First-principles data

[r²SCAN+U+rVV10] Rb3VBr6 in P21/c: V atomic magnetic moment μ(V) = 1.85 μ_B
[DFT-HSE06] CaFeV(P2O7)2 in P1: maximum absolute site-projected moment within Fe spheres = 4.07 μ_B, maximum absolute site-projected moment within V spheres = 1.54 μ_B
[DFT-r2SCAN] Nb3VRu in C2/m: 4d-projected electron count per Nb site in the occupied bands = 4.2, normalized first moment of the occupied Nb 4d projected density of states about E_F = -2.18 eV, 3d-projected electron count per V site in the occupied bands = 3.8, normalized first moment of the occupied V 3d projected density of states about E_F = -1.51 eV, 4d-projected electron count per Ru site in the occupied bands = 7.2, normalized first moment of the occupied Ru 4d projected density of states about E_F = -3.06 eV
[DFT-HSE06] Cs2SnTe3O12 in R-3m: calculated bandgap = 2.62 eV
[DFT-r2SCAN] Mn21Si2C6 in R3: 3d-projected electron count per Mn site in the occupied bands = 5.7, normalized first moment of the occupied Mn 3d projected density of states about E_F = -2.67 eV, 3p-projected electron count per Si site in the occupied bands = 3.2, normalized first moment of the occupied Si 3p projected density of states about E_F = -4.25 eV, 2p-projected electron count per C site in the occupied bands = 3.5, normalized first moment of the occupied C 2p projected density of states about E_F = -5.27 eV
[DFT-r2SCAN] Sc5GaAl2 in I4/mcm: product of resistivity and electron mean free path along the least favourable axis = 41.6 ×10⁻¹⁶ Ω m²
[DFT-r2SCAN] AgCdVO4 in Pnma: ∂E_g/∂p = 10.5 meV/GPa, calculated volume deformation potential of the band gap a_V = -1.10 eV, calculated dE_g^dir/d ln V = -1.29 eV, hydrostatic bulk modulus = 105 GPa
[DFT-r2SCAN] Na3Sc3ZrSe8 in R-3m: ab-plane effective electron mass = 0.72 m_e, electron effective mass along c = 1.7 m_e
[r²SCAN+rVV10] C2H8N10O2 in P2_1/c: electron density-of-states effective mass = 8.3 m_e, effective density of states in the conduction band at 300 K = 6e+20 cm⁻³, E_CB2 − E_CB1 = 0.00 eV, hole mass = 6.5 m_e, density-of-states mass m_d* for holes = 8.1 m_e, effective valence band density of states (300 K) = 5.8e+20 cm⁻³
[r²SCAN+rVV10] KLaGeSe4 in P2_1: elastic stiffness constant C44 = 9.9 GPa, elastic stiffness constant C55 = 13.5 GPa, elastic stiffness constant C66 = 12.7 GPa, elastic stiffness constant C15 = -8.3 GPa, elastic stiffness constant C25 = 0.9 GPa, elastic stiffness constant C35 = 2.0 GPa
[DFT-r2SCAN] YMg4Au in P-62m: average atomic basin volume of yttrium from Bader analysis = 20.6 Å^3, average atomic basin volume of magnesium from Bader analysis = 15.8 Å^3, average atomic basin volume of gold from Bader analysis = 48.3 Å^3
[DFT-r2SCAN] Ca3Fe2N4 in Imm2: average on-site plus induced spin moment μ_s per Fe = 2.08 μ_B